{"compound": "κ-Zr9Mo4S", "method": "r²SCAN", "density of states at the Fermi level [per eV per atom]": 0.85}
{"compound": "BaIn3Sn2", "space_group": "C2/m", "method": "r²SCAN", "density of states at the Fermi level [per eV per atom]": 0.33}
{"compound": "Ga1 Ru1 Sr1", "space_group": "P4/nmm", "method": "r²SCAN", "density of states at the Fermi level [per eV per atom]": 0.54}
{"compound": "Ge3 Ir6 Si1 Sr1", "space_group": "P-6m2", "method": "r²SCAN", "density of states at the Fermi level [per eV per atom]": 0.30}
{"compound": "BaAg6P2", "space_group": "P4/mmm", "method": "r²SCAN", "density of states at the Fermi level [per eV per atom]": 0.24}
{"compound": "Pt1 Se2 Ti6", "space_group": "P-62m", "method": "r²SCAN", "density of states at the Fermi level [per eV per atom]": 0.47}
{"compound": "Cu4 Nb1 Ti1", "space_group": "Immm", "method": "r²SCAN", "density of states at the Fermi level [per eV per atom]": 0.40}
{"compound": "SrLa4Y3Se8", "space_group": "R-3m", "method": "r2SCAN+rVV10", "density of states at the Fermi level [per eV per atom]": 0.55}